DFT results

When an O vacancy (VO) in hexagonal lanthanum(III) oxide (O site in a shell of 4 La, mean radius 2.39 Å, charge states -1 and -2 with net moments of 1 μB and 2 μB respectively, the -1 state being metastable) is calculated with HISS (remark: one charge is never the lowest (negative U); the spin is unsure; the host also self-traps holes; such values missed their lab check), the luminescence band width at 0 K for capture of a hole by the defect with charge -2 is 0.39 eV.
We ran HISS on an Au atom occupying a Si lattice site (AuSi) in 4H-silicon carbide (Si_h site, net magnetic moment 2 μB when the charge is +1 and 3 μB when it is 0) (remark: such values missed their lab check) and found that its free-to-bound emission linewidth at 0 K (electron capture in charge state +1) is 0.34 eV.
When interstitial Ni (Ni_{i}) in wurtzite gallium(III) nitride (total magnetization (μB): 1 for q = +1, 0 for q = 0) is calculated with DD-r2SCAN (remark: such values missed their lab check), the luminescence band width at 0 K for capture of a hole by the defect with charge 0 is 0.35 eV.
When P on O's site in alpha-quartz SiO2 in P3221 (net spin 1 μB at charge 0 and 0 μB at charge -1) is calculated with r²SCAN (remark: such values missed their lab check), the free-to-bound emission linewidth at 0 K (electron capture in charge state 0) is 0.61 eV and the luminescence band width at 0 K for capture of a hole by the defect with charge -1 is 0.61 eV.
We ran HISS on a vacancy of O next to interstitial H in β-Ga2O3 in C2/m (on the O site with 4 Ga neighbours at a mean 2.01 Å, net spin 0 μB at charge +3 and 1 μB at charge +2, in a metastable form at charge +2) (remark: one charge is never the lowest (negative U); the pair isn't bound at some charges; the host also self-traps holes; such values missed their lab check) and found that its luminescence band width at 0 K for capture of a hole by the defect with charge +2 is 0.47 eV.
When the Sb–Se complex (SbSi–SeSi) in silicon-I (total magnetization (μB): 0 for q = +1, 1 for q = 0) is calculated with HSE (remark: it has rearranged away from the named sites; such values missed their lab check), the luminescence band width at 0 K for capture of a hole by the defect with charge 0 is 0.07 eV.
When interstitial Ir in monoclinic HfO2 in P21/c (net spin 1 μB at charge 0 and 0 μB at charge -1, in a metastable form at charge 0) is calculated with HSE (remark: one charge is never the lowest (negative U); such values missed their lab check), the free-to-bound emission linewidth at 0 K (electron capture in charge state 0) is 0.52 eV.
When the Y–vacancy complex (YAl–VAl) in wurtzite aluminum nitride in P6_3mc (net spin moment: 1 μB for charge -2, 0 μB for charge -3, metastable defect configuration for charge -3) is calculated with r²SCAN (remark: such values missed their lab check), the free-to-bound emission linewidth at 0 K (electron capture in charge state -2) is 0.48 eV and the luminescence band width at 0 K for capture of a hole by the defect with charge -3 is 0.40 eV.
When the vacancy–F complex (V_{Si}–F_{i}) in zinc-blende Si0.5Ge0.5 in F-43m (alloy with ordered site occupancy, spin-only moment 2 μ_B at charge state -1, 1 μ_B at charge state -2) is calculated with HISS (remark: the same atoms are lower as another defect; the spin is unsure; such values missed their lab check), the luminescence band width at 0 K for capture of a hole by the defect with charge -2 is 0.08 eV.
We ran DD-r2SCAN on an In vacancy (VIn) in c-indium sesquioxide (In site in a shell of 6 O, mean radius 2.18 Å, charge states -2 and -3 with net moments of 1 μB and 0 μB respectively, the -2 state being metastable) (remark: one charge is never the lowest (negative U); the host also self-traps holes; such values missed their lab check) and found that its luminescence band width at 0 K for capture of a hole by the defect with charge -3 is 0.44 eV.
When a Ti atom occupying a Si lattice site (TiSi) in beta-silicon nitride in P6_3/m (total magnetization (μB): 1 for q = -1, 2 for q = -2) is calculated with DD-r2SCAN (remark: such values missed their lab check), the luminescence band width at 0 K for capture of a hole by the defect with charge -2 is 0.55 eV.
We ran DD-r2SCAN on a vacancy of O in HfSiO4 in I41/amd (net spin 0 μB at charge 0 and 1 μB at charge -1) (remark: one charge is never the lowest (negative U); such values missed their lab check) and found that its luminescence band width at 0 K for capture of a hole by the defect with charge -1 is 0.54 eV.
When a Zr vacancy (VZr) in m-zirconium oxide (total magnetization (μB): 1 for q = -3, 0 for q = -4) is calculated with HISS (remark: one charge is never the lowest (negative U); the host also self-traps holes; such values missed their lab check), the luminescence band width at 0 K for capture of a hole by the defect with charge -4 is 0.58 eV.
We ran r²SCAN on a P atom occupying an O lattice site (PO) in alpha-aluminium oxide in R-3c (total magnetization (μB): 1 for q = +4, 0 for q = +3) (remark: it has rearranged away from the named sites; an unsure charge correction; such values missed their lab check) and found that its free-to-bound emission linewidth at 0 K (electron capture in charge state +4) is 0.70 eV.
We ran r²SCAN on a Zn vacancy (VZn) in IGZO (InGaZnO4) in P2/m (ordered cations, spin moment of 0 μB in the 0 charge state and 1 μB in the -1 charge state, with the 0 state in a metastable geometry) (remark: one charge is never the lowest (negative U); may be a broken-symmetry spin state; such values missed their lab check) and found that its free-to-bound emission linewidth at 0 K (electron capture in charge state 0) is 0.34 eV.